Simulation summary

When CeRu₂Si₂ [#139] is calculated with DFT (r2SCAN), the shortest Ru–Si bond length is 2.38 angstrom and the shortest Ce–Ru bond length is 3.21 angstrom.
When CrFe₂Pt [#123] is calculated with DFT (r2SCAN), the shortest Cr–Pt bond length is 2.62 angstrom and the shortest Fe–Fe distance is 2.62 angstrom.
When Ca₃Cu₂Si₄O₁₄ [#15] is calculated with DFT (r2SCAN), the shortest Si–O bond length is 1.59 angstrom, the shortest Cu–O bond length is 1.80 angstrom and the shortest Ca–O bond length is 2.32 angstrom.
We ran DFT (r2SCAN) on Ni₅Cu₆Zn [#65] and found that its shortest Ni–Cu bond length is 2.41 angstrom and its shortest Cu–Zn bond length is 2.45 angstrom.
When C₁₃H₁₃CuN₃O₃ [#4] is calculated with r2SCAN+rVV10, the shortest H–O bond length is 0.97 angstrom, the shortest H–C bond length is 1.08 angstrom, the shortest N–N distance is 1.14 angstrom, the shortest C–O bond length is 1.26 angstrom, the shortest C–C distance is 1.37 angstrom and the shortest Cu–O bond length is 1.94 angstrom.
When CaFe2O4 [I41/amd] is calculated with r2SCAN+U, the shortest Fe–O bond length is 2.05 angstrom and the shortest Ca–O bond length is 2.18 angstrom.
When LiInNb3Cl9 [P-1] is calculated with DFT (r2SCAN), the shortest Li–Cl bond length is 2.36 angstrom, the shortest Nb–Cl bond length is 2.45 angstrom and the shortest In–Cl bond length is 3.19 angstrom.
When Hf3Au2Ga4 [C2/m] is calculated with DFT (r2SCAN), the shortest Ga–Ga distance is 2.51 angstrom, the shortest Au–Ga bond length is 2.53 angstrom and the shortest Hf–Ga bond length is 2.88 angstrom.